Computed values

Ag₄Al₅ [P1̄], (001) face, 13.5 Å film by EAM (force field) -> specific surface energy 0.89 J m⁻²
CsKSiH₆ [F4̄3m], (110) face, 11.4 Å film by HSE06 -> specific surface energy 0.15 J m⁻²
Sc₂Ni₆B [Fm3̄m], (111) face, 8.6 Å film by r2SCAN -> specific surface energy 1.78 J m⁻²
Mg₆Pt₂Ag [P3̄m1], (101̄1) face, 14.4 Å film by HSE06 (remark: doubtful: it includes the strain energy of another functional's geometry) -> specific surface energy 0.83 J m⁻²
ScMoO₂ [R3̄m], (112̄0) face, 4.5 Å film by HSE06 (remark: doubtful: it includes the strain energy of another functional's geometry) -> specific surface energy 0.69 J m⁻²
FePt₂ [I4/mmm], (001) face, 11.3 Å film by r2SCAN -> specific surface energy 1.59 J m⁻²
NbSiSb [P4/nmm], (101) face, 13.3 Å film by r2SCAN+SOC (remark: doubtful: it includes the strain energy of another functional's geometry) -> specific surface energy 1.65 J m⁻²
Zr₂In [P6₃/mmc], (112̄0) face, 10.0 Å film by HSE06 (remark: doubtful: it includes the strain energy of another functional's geometry) -> specific surface energy 1.59 J m⁻²
MgZr2Ir3 [P4/mmm], (110) surface, 9.3 Å film by r2SCAN+SOC -> specific surface energy 1.59 J m⁻²
PdAuIn4 [P4/mmm], (101) surface, 7.4 Å film by r2SCAN -> specific surface energy 0.72 J m⁻²
Co₂PdNi₄ [R3̄m], (112̄0) face, 6.3 Å film by LDA (remark: doubtful: it includes the strain energy of another functional's geometry) -> specific surface energy 2.98 J m⁻²
VNi2Al [Fm-3m], (110) surface, 6.1 Å film by HSE06 (remark: doubtful: it includes the strain energy of another functional's geometry) -> specific surface energy 2.19 J m⁻²
Ag₂AlBO₄ [I4̄], (100) face, 4.8 Å film by MACE-MPA-0 (machine-learned potential) -> specific surface energy 0.88 J m⁻²
FrHPo [Amm2], (010) surface, 9.4 Å film by HSE06 -> specific surface energy 0.18 J m⁻²
Pb₃Sn₂S₃Se₂ [I4mm], (110) face, 11.8 Å film by optPBE-vdW (remark: doubtful: it includes the strain energy of another functional's geometry) -> specific surface energy 0.28 J m⁻²
U₂SbN₂ [I4/mmm], (100) face, 3.8 Å film by r2SCAN (remark: doubtful: it includes the strain energy of another functional's geometry) -> specific surface energy 1.42 J m⁻²